When nitronium nitrate (N2O5) (space group P63/mmc) (at 2 GPa) is calculated with GW (G0W0@HSE06), the theoretical smallest direct gap is 6.217 eV.

We ran r²SCAN0 on CH4 (space group I-43m) and found that its theoretical smallest direct gap is 10.50 eV and its median energy of optical transitions is 14.90 eV.

We ran GW (G0W0@r²SCAN) on ZrGeO4 (space group P4/nbm) (under biaxial strain of +2% in the (001) plane) and found that its theoretical smallest direct gap is 5.113 eV.

We ran DFT-HSE06 on Mg4ZnSSe4 (space group P1) (ε_[001] = -1%, uniaxial) and found that its theoretical smallest direct gap is 3.484 eV, its reciprocal of the direction-averaged inverse hole effective mass is 0.628 mₑ, its strain-induced change in total energy is 0.461 meV per atom and its uniaxial normal stress (compression negative) is -0.549 GPa.

When C3BrN (space group P21/m) (at 4 GPa) is calculated with PBEsol+D3, the theoretical smallest direct gap is 2.322 eV.

When SiTe (space group Imma) is calculated with HSE06+D3(BJ) (remark: doubtful), the theoretical smallest direct gap is 0.243 eV.

We ran TM on TiSHCl (space group R3m) (under biaxial strain of +1.6% in the (0001) plane, other dimensions fixed) and found that its theoretical smallest direct gap is 1.482 eV.

When Cs2HI (space group P4/mbm) is calculated with HSE06@PBE, the theoretical smallest direct gap is 3.928 eV.